Calculated properties

orthorhombic TaAsO4 (010) (No. 52) by r²SCAN -> ionization energy 6.98 eV
monoclinic Ga3BN4 (010) (No. 8) by r2SCAN+rVV10 -> ionization energy 5.67 eV